DFT results

ωB97M-V/SMD//B3LYP-D4 with no outer waters run on aqueous [Ga(H2PO4)(H2O)5]²⁺, octahedral, singlet, ligand bound by 1 phosphoryl O, protonated at phosphoryl O ×2; ligand, in any protonation state: phosphate finished: Wiberg bond order from Ga to the ligand's phosphoryl O = 0.51, lowest Wiberg bond order from Ga to water = 0.38, highest Wiberg bond order from Ga to water = 0.42